Compound & Symmetry & Theory & Result \\
\hline
C2H12Fe2N2O10P2 & P2_1/c, No. 14 & HSE06 & calculated E_g 3.78 eV \\
α-Sr2CrO4 & - & r2SCAN & site-averaged Cr spin moment (incl. induced contributions) 1.93 μB \\
CaYIrAg & P4mm & r2SCAN & density of states at the Fermi level 0.55 per eV per atom \\
Na2Ni(C5O5)2·6H2O & P-1, No. 2 & r2SCAN+U+rVV10 & absolute value of eQV_zz/h at the nickel nucleus 18.2 MHz; maximum nickel nuclear quadrupole resonance (NQR) frequency 10.1 MHz \\
IrSe2 (iridium diselenide) & Pnma, No. 62 & r2SCAN & unscreened Drude plasma energy 2.27 eV; smallest principal Drude plasma energy ħω_p 0.84 eV; lowest plasmon energy 22.10 eV; solar-weighted absorptance of an optically thick sample 54 %; T_vis of a 10 nm film 29 %; spectral extent of optical hyperbolicity 0.20 eV \\
Ca2SnO2Se2 & C2/m, No. 12 & r2SCAN & enthalpy of formation -2.08 eV per atom \\
Ba2Sr2La2Cu6O13 & Fmm2, No. 42 & r2SCAN & volume 14.2 Å³/atom \\
Sc5Rh4Ir & P4/mmm & r2SCAN & Drude plasma frequency 3.87 eV; Fermi velocity v_F (rms) 6.16 ×10⁵ m/s; ρ·λ 22.1 ×10⁻¹⁶ Ω m²; ħω_p,min 3.71 eV; maximum plasma frequency 4.16 eV; ρλ along the most favorable axis 20.1 ×10⁻¹⁶ Ω m² \\